{"formula": "low-density amorphous structure of InGaZnO₄ at 4.75 grams per cubic centimetre", "case": "O atom (of a hydroxyl; neighbours Zn at 1.91 Å (which has 4 O), In at 2.26 Å (4 O); H at 0.977 Å; 0.98 Å from the defect) at interstitial H (charge -1; as a hydroxyl; nearest metals Zn at 2.3 Å, Ga at 2.3 Å, In at 2.6 Å, In at 2.8 Å and In at 2.8 Å)", "xc": "HSE06 ΔSCF on r2SCAN geometries", "remark": "a learned potential made the glass; it may ionize in a larger cell; metals trap two of the electrons, and in HSE06 such forms are almost never as stable as charge +1; includes a lasting rearrangement of the glass; without the cell's charged background, about 0.2 eV higher per unit of positive charge", "oxygen 1s core-level binding energy minus its mean value in the film without defects [eV]": -0.16}